DFT results

## Ca$_{2}$Cu$_{5}$N$_{3}$ (P1)
r²SCAN results
volume: 13 Å^3/atom